DFT results

| Compound | Case | Theory | Remark | E_act vs. separately adsorbed reactants [eV] |
|---|---|---|---|---|
| the reaction H2* + O* → OH* + H* on Mo(111) | - | RPBE//rev-vdW-DF2 | - | 0.29 |
| reaction CCHCHO* + O* → CCHCO* + OH* on the Cu(111) surface | - | r2SCAN+rVV10//rev-vdW-DF2 | the same calculation in rev-vdW-DF2 missed its lab check | 1.35 |
| elementary step WO(OH)Cl₂(ads) + H(ads) → WOCl₂(ads) + H₂O(ads) on tetragonal WSi₂(112) with Si termination | - | RPBE//rev-vdW-DF2 | the surface itself rearranges; the saddle is only one stage's, and another may be higher; DFT didn't follow the whole path | 1.68 |
| reaction Ti(CH3CH(CH3)O)2N* + H* → Ti(CH3CH(CH3)O)N* + CH3CH(CH3)OH* on N/Ti-terminated TiN(100) | - | r2SCAN+rVV10//rev-vdW-DF2 | the same calculation in rev-vdW-DF2 missed its lab check; the saddle is only one stage's, and another may be higher; DFT didn't follow the whole path | 2.06 |
| the reaction MoI* + H* → Mo* + HI* on Mo/N-terminated β-Mo2N(001) | - | optB88-vdW//rev-vdW-DF2 | the same calculation in rev-vdW-DF2 missed its lab check; only an estimate, as no saddle converged | 2.27 |
| reaction Ru(EtCp)(dmpd)* + O* → Ru(dmpd)* + cyclo[C(CH2CH3)(O)CHCHCHCH]* on Ru(0001) precovered with 5.0 O per nm² | 1.59 nm² cell, dmpd: 2,4-dimethylpentadienyl | RPBE//rev-vdW-DF2 | a lower path, on which other bonds change too, may exist; DFT didn't follow the whole path | 1.92 |
| the reaction Ni(CH2CHCH2)* + H* → Ni* + CH3CHCH2* on Al/Ni-terminated NiAl(110) | - | r2SCAN+rVV10//rev-vdW-DF2 | the same calculation in rev-vdW-DF2 missed its lab check; the saddle is only one stage's, and another may be higher; DFT didn't follow the whole path | 1.24 |
| elementary step TiI₄* + AlI₂* → AlI₃* + TiI₃* on the Al-terminated (110) surface of γ-TiAl | - | optB88-vdW//rev-vdW-DF2 | the same calculation in rev-vdW-DF2 missed its lab check; an adsorbed state has a lower form, perhaps behind a barrier; the path may rise further; a lower minimum lies just before the saddle; only an estimate, as no saddle converged; a reactant or product has no intact minimum; further bonds break past the saddle; the top lies below the separated reactants or products | -0.02 |
| reaction CHCHCHCHC(C)O* + O* → CCHCHCHC(C)O* + OH* on the Ir(211) surface | - | rev-vdW-DF2 | this method missed its lab check; a much lower path may exist | 1.98 |
| reaction Al(C₂H₅)₃I* + TaI₄* → Al(C₂H₅)₂I* + Ta(C₂H₅)I₄* on the Al-terminated Al₃Ta(110) surface | - | rev-vdW-DF2 | this method missed its lab check | 1.50 |
| the reaction cyclo[CH(O)CH2CH2CHCHCH]* + O* → cyclo[CCHCH(O)CH2CH2CH]* + OH* on W(110) | - | optB88-vdW//rev-vdW-DF2 | the same calculation in rev-vdW-DF2 missed its lab check | 1.54 |
| the reaction cyclo[CCCH2CHCHCHCH2CH]* + O* → cyclo[CCCH2CHCHCCH2CH]* + OH* on Rh(111) | - | RPBE//rev-vdW-DF2 | - | 1.54 |
| elementary step *Al(C₂H₅) + *H → *Al + *C₂H₆ on the Al-terminated (110) surface of Al₃Ti | - | optB88-vdW//rev-vdW-DF2 | the same calculation in rev-vdW-DF2 missed its lab check | 1.75 |
| reaction TiI4* + Si* → TiI3* + SiI* on Si-terminated C49-TiSi2(021) (axes a < c < b) | - | rev-vdW-DF2 | this method missed its lab check; the surface itself rearranges | 0.41 |
| step in which adsorbed Al(CH₃)₃ and adsorbed ScCl₃ react to give adsorbed Al(CH₃)₃Cl and adsorbed ScCl₂ on Al/Sc-terminated Al₃Sc(111) | - | r2SCAN+rVV10//rev-vdW-DF2 | the same calculation in rev-vdW-DF2 missed its lab check; only an estimate, as no saddle converged; the top lies below the separated reactants or products | 1.06 |
| the reaction SiCH3* + H* → CH4* + Si* on Ni/Si-terminated NiSi(111) | - | optB88-vdW//rev-vdW-DF2 | the same calculation in rev-vdW-DF2 missed its lab check | 2.30 |